First-principles data

crystal & space group & theory & result \\
\hline
RbTaNb2O8 & Cmmm & r2SCAN+rVV10 & enthalpy of formation -2.9 eV atom⁻¹ \\
In$_{11}$IrSi$_{12}$Se$_{36}$ & P321 & HSE06+D3 & calculated E$_{g}$ 1.6 eV \\